Calculated properties

| Crystal | Space group | Case | Theory | Remark | Result |
|---|---|---|---|---|---|
| Sr interstitial in a-Si2N2O | - | in the +2 charge state, mean over the most stable site of each cell | r2SCAN | a learned potential made the glass; the guest binds to a flaw of the glass in some cells | Sr Bader charge 1.66 e; net magnetic moment (spin) 0.0 Bohr magnetons |
| tetragonal SrTiO3 | No. 140 | Cd substituting for Ti (Cd(Ti)), charge -2, atom: Sr with 12 O at 2.59 to 2.98 Å, 3.4 Å from the defect | r2SCAN | - | ground-state q_Bader(Sr) 1.62 e; change in Sr Bader charge relative to the perfect crystal -0.01 e |
| extra Sr atom in PSG with P:Si = 1:8 | - | in the +2 charge state, mean over the most stable site of each cell | r2SCAN | the glass is a bond-switching model | Sr Bader charge 1.73 e; net magnetic moment (spin) 0.0 Bohr magnetons |